DFT results

1. GeSb₂Se₄ [R3m]: rev-vdW-DF2 (remark: doubtful: the gap is so narrow that the bands may be inverted) hole effective mass mh* harmonically averaged over directions 0.165 mₑ
2. FeW₃(110) surface [Fm3̄m], t_film = 4.4 Å: DFT-PBEsol mean nearest-neighbor separation 2.478 Å, slab thickness between the outermost nuclei 2.243 Å, minimum interatomic distance 2.457 Å
3. polar orthorhombic ZrO₂(100) surface, t_film = 13.3 Å: DFT-r2SCAN electron affinity 3.48 eV [measured: ZrO2 (phase not stated): electron affinity 2.5 eV]
4. 2H-WS₂ [P6₃/mmc], neutral missing tungsten atom (V_W), 24-atom supercell, W-rich conditions: DFT (LDA) formation enthalpy 6.58 eV
5. w-BN [P63mc], neutral B interstitial, 48-atom cell: DFT (LDA) (remark: doubtful) calculated width of the largest electronic gap close to EF 1.791 eV [measured: undoped BN (hexagonal, P63/mmc): band gap 6.4 eV (approximate)]
6. delafossite PdCoO₂ [R3̄m]: PW91 average band velocity magnitude at EF 3.709 10⁵ m/s
7. NbTi₃O₈ [Cmmm], neutral missing oxygen atom (V_O) (site 2 of 3), 24-atom cell, chemical potentials of the pure elements: DFT-PBEsol formation enthalpy 5.55 eV
8. Mg4Zn3O7 [C2/m], neutral Zn vacancy (site 2 of 2), 56-atom cell, from the pure elements: PBEsol+D3(BJ) (remark: doubtful: it includes the strain energy of another functional's geometry) formation enthalpy 4.46 eV
9. NaSrAs [P6̄2m], neutral missing sodium atom (V_Na), 27-atom cell, chemical potentials of the pure elements: DFT-PBEsol formation enthalpy 1.62 eV
10. ordered Zr₀.₅Ti₀.₅Ge₀.₅Si₁.₅(100) surface [C2], t_film = 6.5 Å: DFT (LDA) mean nearest-neighbor separation 2.531 Å, slab thickness between the outermost nuclei 4.570 Å, minimum interatomic distance 2.459 Å
11. ordered Ga₀.₈Al₀.₂P(112̄0) surface [R3m], t_film = 7.7 Å: DFT-HSE06 electron affinity 3.96 eV
12. InAlAsBi(112̄0) surface [R3m], t_film = 15.6 Å: DFT-PBE ionization potential 4.53 eV
13. MgAl [Pmma]: CHGNet 0.3.0 (machine-learned potential) mean atomic volume 19.4 A^3/atom
14. beta-Si₃N₄, neutral missing silicon atom (V_Si), 28-atom host supercell: DFT-PBEsol (remark: doubtful: the moment doesn't fit the electron count, so bands are partly filled on this k-mesh) total spin magnetic moment of the cell 3.696 Bohr magnetons, largest on-site spin moment 0.651 Bohr magnetons
15. CaN2 [I4/mmm], (100) surface, 5.3 Å film: DFT (LDA) (remark: doubtful: it includes the strain energy of another functional's geometry) E_surf 0.81 J m⁻²
16. tetragonal scheelite BiVO₄, hafnium substituting for bismuth (Hf_Bi), 1 of 4 replaced: DFT-PBEsol substitutional energy -4.87 eV